Compound	Space group	Case	Functional	Remark	Result
orthorhombic CaNiSi2	Cmcm, No. 63	-	r2SCAN	-	net magnetic moment μ 0.00 μB/atom
HfMo2O6	P21/c	-	r²SCAN+U	-	volume per atom 12.0 Å3/atom
monoclinic BiRh2Te3	Pc, No. 7	-	r2SCAN	-	shear modulus of elasticity 56 GPa; Young's modulus (Y) 141 GPa
GdGaTiO5	Pbam	ion: O, by: vacancy, directions: 1	r²SCAN+U (on a learned potential's structures, which DFT didn't relax again where its forces were small, with any size correction from that potential's own relaxations)	here with no correction for the supercell's size	O vacancy migration barrier along the lowest-energy path 1.85 eV
W3MoS14	P3m1	-	r²SCAN+rVV10	-	heat of formation -0.57 eV/atom
monoclinic NaPd3AsP5	P21/c, No. 14	-	PBEsol	-	computed direct gap Eg^dir 0.10 eV
monoclinic Y7As3Se6	C2/m, No. 12	-	r2SCAN	-	net magnetic moment μ 0.00 μB/atom
triclinic Cs7GeAs7S15	P1, No. 1	-	r²SCAN+rVV10	-	bulk modulus B 13 GPa